Computed values

Crystal & Space group & Method & Remark & Formation energy [eV/atom] \\
\hline
monoclinic Hf₂TaW₃Sn₂ & #8 & PET-OMat-S (machine-learned potential) & - & 0.0 \\
monoclinic Cd₂Hg₂ZnS₅ & #8 & PBEsol & - & -0.5 \\
tetragonal RuPt₄Pd & #123 & optB88-vdW & doubtful: it includes the strain energy of another functional's geometry & 0.0 \\
hexagonal MgNi₆As₄ & #187 & LAK & doubtful: it includes the strain energy of another functional's geometry & -0.2 \\
NbMo3S4Se4 & Cm & rVV10 & - & -0.8 \\
tetragonal MgPtGa₃ & #107 & r2SCAN+rVV10 & doubtful: it includes the strain energy of another functional's geometry & -0.4 \\
rhombohedral Sb₄SiSe₇S & #160 & MACE-MPA-0 (machine-learned potential) & - & -0.3 \\
hexagonal VNi₆Ge₆ & #191 & r2SCAN & - & -0.2 \\
orthorhombic Zr₃GaO & #63 & HSE06 & doubtful: it includes the strain energy of another functional's geometry & -1.5 \\
ScBiO4 & P2/c & HSE06 & - & -2.0 \\
monoclinic Sn₈TeS₇ & #8 & r2SCAN+rVV10 & - & -0.5 \\
rhombohedral TiSe₂ & #166 & HSE06+D3(BJ) & doubtful: it includes the strain energy of another functional's geometry & -1.3 \\